Calculated properties

a short-circuited SrRuO3/BaTiO3/SrRuO3 (001) capacitor with a tetragonal P4mm film and RuO2-terminated electrodes (17 cation planes thick, ending in BaO, cubic perovskite SrRuO3 strained to fit the film, abrupt single-domain model, with Pb in place of all the outermost cations at its top interface) was studied in PBEsol on r2SCAN+rVV10 geometries (remark: not checked against measurements; sensitive to spin; a band edge may be pinned at the Fermi level; a band edge is near the Fermi level in r2SCAN+rVV10, so carriers may spill into the film), where its difference between the polarities in the two interfaces' mean electron barrier (polarized up minus down) equals 0.11 eV.

Within DD-PBE0 on HSE06 geometries, an interstitial Y atom in Si (charge +2, spin 1/2, about C3v symmetry, nucleus: Si with 4 Si at 2.35 Å, 5.99 Å from the atom with the most spin, mean of 3 alike) (remark: the isotropic part lacks core polarization) is found to have an isotropic ²⁹Si hyperfine coupling a of -16.8 MHz and an axial ²⁹Si hyperfine coupling b (A∥ = a + 2b) of -0.65 MHz.

Within HSE06 on r2SCAN+rVV10 geometries, wurtzite AlN doped with 16.7% La on the cation sites, with the dopants aligned in continuous columns along the c axis (no applied stress, Al40La8N48 supercell, polarity inversion in 48 f.u. via the lowest-energy unconstrained route found) (remark: not checked against measurements) is found to have a switching barrier of 80.0 meV per formula unit.

an isolated neutral Sb–Sb atom pair (spin treatment: unrestricted, state: lowest found) was studied in scalar-relativistic r2SCAN, where its expectation value of S² (2.4 Å apart) equals 0.00.

Within PBEsol, polar orthorhombic (Pca2_1) HfO2, La on 6.25% of cation sites, Sc on 6.25% of cation sites, compensating O vacancies on 3.12% of O sites (fully relaxed, one Hf28La2Sc2O62 special quasirandom structure (SQS), single-domain, x_1 along the long axis and x_3 along P, with P referenced to fluorite) (remark: not checked against measurements) is found to have an elastic constant C44 of 81 GPa, an elastic constant C55 of 72 GPa and an elastic constant C66 of 104 GPa.

gaseous P(OMe)2⁺ (singlet, cation of: dimethoxophosphorus) was studied in ωB97X-D3(BJ), where its zero-point energy equals 2.364 eV.

A C–C defect pair (C_O–C_O) in corundum (Al2O3) (charge -1, C1 symmetry, local vibrational mode: the 2nd highest of 2) was studied in r2SCAN (remark: its lab check passed, but had no case like this; may lie within the host's longitudinal optical band), where its harmonic wavenumber equals 920 cm-1, its harmonic wavenumber (¹³C in place of ¹²C at both of the defect's C) equals 910 cm-1 and its harmonic wavenumber (¹⁸O in place of ¹⁶O at a nearby O) equals 908 cm-1.

Within rev-vdW-DF2 with HSE06 band edges, a Ta-on-C substitution in 4H-SiC (substitutional 2a site bonded to 4 Si, mean bond length at the site 1.89 Å, atoms exchanged with the pure elemental phases) (remark: not converged with the cell's size; not checked against measurements) is found to have a formation energy with Fermi level in mid gap of 8.52 eV and a most stable charge with Fermi level in mid gap of 1 e.

the Ge–H oxidation reaction between the germanium model cluster GeH(GeH3)2-H and Br2 in water (3 further explicit waters, etchant at 1 mol/L) was studied in PBE0-D3(BJ)/SMD//B3LYP-D4 (remark: this method missed its lab check), where its Gibbs energy of the reactant complex relative to the separated reactants (25 °C) equals 28.0 kJ/mol and its Gibbs energy of the product complex relative to the separated reactants (25 °C) equals -209.9 kJ/mol.

An In atom (with a share of the trapped electrons; neighbours O at 2.22, 2.32 and 2.34 Å; nearest metal Zn at 2.77 Å; 4.44 Å from the defect) at interstitial H (charge -1; as a hydroxyl; nearest metals Ga at 2.4 Å, In at 2.5 Å, Zn at 2.5 Å, In at 2.8 Å and In at 2.8 Å) in amorphous InGaZnO4 quenched at 270 K/ps was studied in r2SCAN (remark: such values missed their lab check, which had only other elements; a learned potential made the glass; metals trap two of the electrons, and in HSE06 such forms are almost never as stable as charge +1; includes a lasting rearrangement of the glass), where its quadrupole coupling C_Q of ¹¹⁵In equals -312 MHz and its field-gradient asymmetry η equals 0.33.

Within RPBE ΔSCF on r2SCAN+rVV10 geometries, a Cl atom (bonded to 3 Ir of the surface) of reacted SiCl4 (split into Cl3Si (on Ir) and Cl (on Ir)) on clean (111) surface of iridium (0.98 nm⁻² coverage) (remark: not checked against measurements; other products may be lower) is found to have a core-level Cl 2p3/2 binding-energy shift (relative to Cl bonded to Si in gaseous SiCl4, after adding the adsorbate-free surface's work function) of -2.42 eV.

Within ωB97M-V//r2SCAN+rVV10, the reaction ZrCl3* + F* + HCl(g) → ZrCl4* + HF(g) at a top Zr atom (originally bonded to already come out onto the surface, 6.4 Å from its site, and has 6 F) on ZrO2(-111) (monoclinic, fluorinated surface, 18.0 F/nm²) (for a reconstructed variant of the surface, lateral cell area 1.33 nm²) (remark: not checked against measurements; a state may be metastable; the surface has many rebuilt forms, and lower ones may exist; the surface is metastable, as it has a lower form) is found to have a reaction energy of the ligand's uptake of 0.48 eV.